Simulation summary

formula & space group & case & method & result & expt. \\
\hline
LuPb & I41/amd & on the lattice of UPb & rMS-RPBEl & electronic density of states near the Fermi level (within about 0.2 eV) 0.376 states/eV per atom; avg. Fermi velocity v_F 5.048 10⁵ m/s & - \\
CoIr2Al4 & C2/m & - & DFT (r2SCAN) & calculated energy band gap 0.0 eV & - \\
Ta3W2CN4 & P3m1 & on the lattice of Ta3Zr2CN4 & hybrid DFT (HSE06) & calculated energy band gap 0.0 eV & - \\
ferroelectric KDP (KH2PO4) & - & - & MACE-MPA-0 (machine-learned potential) & formation energy per atom -2.0 eV/atom & KH2PO4 (I-42d): formation enthalpy = -1568 kJ/mol (298 K) \\